First-principles data

Interstitial H in Fe2MnSn in Cmcm was studied in r²SCAN (remark: in a cell of 16 atoms), where its binding energy E_b of one inserted H atom equals 0.11 eV and its relaxation volume of one H interstitial equals 0.2 Å^3.
Interstitial H in Cr11FeSi24 in C222 was studied in r²SCAN, where its binding energy E_b of one inserted H atom equals -1.86 eV, its relaxation volume of one H interstitial equals 3.2 Å^3 and its total magnetic moment of the cell with one extra H atom relative to the pristine cell equals 1 Bohr magnetons.